Simulation summary

| Compound | Case | Theory | Remark | Result |
|---|---|---|---|---|
| 6-fold site of α-AlF3(01-12) | ligand transfer F* + HBr → Br* + HF, which hands Br to a top Al atom (originally bonded to 6 F), 1.92 nm² slab cell | RPBE//r2SCAN+rVV10 | r2SCAN+rVV10 missed its lab check on barriers; a higher saddle may lie on the way; a lower path may exist | intrinsic barrier from the adsorbed state 1.08 eV; energy of the TS referenced to the separated reactants 0.83 eV; Ea,rev (from the adsorbed products) 1.18 eV; overall barrier including desorption (largest rise from any state to a later one) 1.08 eV |
| otherwise H-saturated Ge(110) | reaction C2H4(g) → C2H4* (addition to dangling bonds; one C atom bonds to each site) at two top atoms that face each other across a trough (bare Ge and bare Ge), in-plane supercell area 1.36 nm² | rev-vdW-DF2//r2SCAN+rVV10 | r2SCAN+rVV10 missed its lab check on barriers | forward reaction barrier from the adsorbed state 0.15 eV; apparent barrier referenced to separated reactants -0.43 eV; ΔE‡_rev 1.50 eV; Ea,overall (largest energy increase from any state to a later one) 0.15 eV |
| clean Si(111)-(2×2) with adatoms | reaction B(CH3)3(g) → B(CH3)2* + CH3* (dissociative adsorption; B(CH3)2 goes to the Si rest atom and CH3 to the Si adatom) at an adatom and the nearest rest atom (bare Si and bare Si), in-plane supercell area 1.54 nm² | rev-vdW-DF2//r2SCAN+rVV10 | r2SCAN+rVV10 missed its lab check on barriers | forward reaction barrier from the adsorbed state 0.87 eV; apparent barrier referenced to separated reactants 0.19 eV; ΔE‡_rev 1.73 eV; Ea,overall (largest energy increase from any state to a later one) 0.87 eV |
| α-cristobalite SiO2(101) with 4.9 F per nm² | ligand transfer F* + SiBr(CH3)3 → Br* + SiF(CH3)3, which hands Br to a top Si atom (originally bonded to 3 O and 1 F), 1.63 nm² cell | ωB97M-V//r2SCAN+rVV10 with a CCSD(T) cluster correction | r2SCAN+rVV10 missed its lab check on barriers | intrinsic barrier from the adsorbed state 2.07 eV; energy of the TS referenced to the separated reactants 1.62 eV; Ea,rev (from the adsorbed products) 1.76 eV; overall barrier including desorption (largest rise from any state to a later one) 2.07 eV |
| amorphous H12Si108 (a-Si:H, 10 at.% H) | reaction Si-H + HCl → Si-Cl + H2 of one molecule with one Si-H bond, at one typical 1.49 Å bond, attacked Si bonded to 2 H and 2 Si, leaving H bonded to 1 Si | rev-vdW-DF2 on r2SCAN+rVV10 geometries | barely checked against measurements; a learned potential made the glass; probably about 0.2 eV too low, to judge by coupled cluster on molecules | activation barrier ΔE‡ referenced to the molecule's most stable precursor state at the bond -0.01 eV |
| H/4H-SiC(0001) at a coverage of one H on every surface Si site | etch step (*C)3Si• + HCl(g) → (*C)3SiCl + H(g) (the dangling bond taking Cl from HCl), A_cell = 0.98 nm² | RPBE//r2SCAN+rVV10 | r2SCAN+rVV10 missed its lab check on barriers; on the hexagonally stacked one of this polytype's two terraces; semilocal DFT tends to lower or remove radicals' barriers | ΔE‡ relative to the adsorbed reactants 0.61 eV; ΔE‡ measured from the separated reactants 0.64 eV; reverse barrier height measured from the adsorbed product state 0.41 eV; overall energy barrier (largest increase from any state to a subsequent one, including desorption) 0.64 eV |
| (0001)-oriented beta-Si3N4 with surface concentrations of 6.0 NH2/nm2 and 6.0 NH/nm2 | reaction Ga-N-H* + BCl3 → Ga-N-BCl2* + HCl (next cycle's ligand exchange; following N-H* + GaMe3 → N-GaMe2* + CH4 and then N-GaMe2* + NH3 → N-GaMe(NH2)* + CH4 and then N-GaMe(NH2)* + NH3 → N-Ga(NH2)2* + CH4; the grafted Ga is bonded to one N and one NH2 of the surface), A_cell = 1.50 nm² | rev-vdW-DF2//r2SCAN+rVV10 | r2SCAN+rVV10 missed its lab check on barriers | barrier height ΔE‡ referenced to the adsorbed reactant state 0.87 eV; E(TS) − E(separated reactants) -1.23 eV; Ea,rev (from adsorbed products) 0.03 eV; overall energy barrier including desorption (largest rise from any state to a subsequent one) 1.43 eV |
| Co(0001) with a terrace F coverage of 4.8 nm⁻² | etch step *CoF + *F → CoF2(g) (the Co is an adatom, and takes F from the terrace), 0.84 nm² slab cell | rev-vdW-DF2//r2SCAN+rVV10 | not checked against measurements | ΔE‡ relative to the initial state 0.38 eV; Ea,rev (from the adsorbed products) 0.50 eV |
| (0001) surface of α-Al2O3, hydroxylated with 15.3 bridging OH per nm² | reaction O-H* + Ge2H6 → O-GeH3* + GeH4 (first ligand exchange; GeH3 = germyl), A_cell = 1.37 nm² | r2SCAN+rVV10 | this method missed its lab check on barriers | barrier height ΔE‡ referenced to the adsorbed reactant state 1.88 eV; E(TS) − E(separated reactants) 1.49 eV; Ea,rev (from adsorbed products) 1.60 eV; overall energy barrier including desorption (largest rise from any state to a subsequent one) 1.88 eV |
| clean InP(110) surface | reaction Sb(CH3)3(g) → Sb(CH3)2* + CH3* (dissociative adsorption; Sb(CH3)2 goes to the P atom and CH3 to the In atom) at two top atoms that face each other across a trough (bare In and bare P), A_cell = 1.47 nm² | rev-vdW-DF2//r2SCAN+rVV10 | r2SCAN+rVV10 missed its lab check on barriers | barrier height ΔE‡ referenced to the adsorbed reactant state 1.06 eV; E(TS) − E(separated reactants) 0.07 eV; barrier ΔE‡ to the back reaction 0.68 eV |
| Si0.5Ge0.5(100)-(2×1), with one H on each dimer atom | etch step H2O2(g) → H2O (near the surface, with no covalent bond to it) + O (on a further Ge and its neighbour Ge), with the surface's Ge-Ge and Ge-Ge parted (the first reaction of H2O2 near the Ge-Ge back bond of (*Ge)(*Si)(*SiH)GeH), near the site: one Ge that starts bonded to Si at 2.38, Ge at 2.44, Ge at 2.44 and Ge at 2.46 Å, 1.22 nm² cell | rev-vdW-DF2//r2SCAN+rVV10 | r2SCAN+rVV10 missed its lab check on barriers; another bond may react more easily; one random arrangement of the alloy | ΔE‡ relative to the adsorbed reactants 0.53 eV; ΔE‡ measured from the separated reactants 0.26 eV; backward activation energy Ea,b 1.90 eV; overall activation barrier ΔE‡ (largest uphill difference between any state and a subsequent one) 0.53 eV |